Computed values

* Hf5Os4Co (space group P4/mmm), +3% biaxial strain in the (001) plane, other dimensions held: HSE06 (remark: doubtful) near-Fermi-level density of states (DOS, window half-width ≈ 0.2 eV) 0.182 states/eV per atom
* Ba2Ag2ZrSe4S (space group Cm): MS0 mh* (harmonic average over directions) 0.402 m_e
* MgMnSi (space group P4/nmm): PBEsol transverse sound velocity vt of the polycrystalline aggregate 3.798 km/s, θD from elastic constants 508.7 K
* ScAsTe (space group P4/nmm): SCAN+rVV10 E_form -1.09 eV atom⁻¹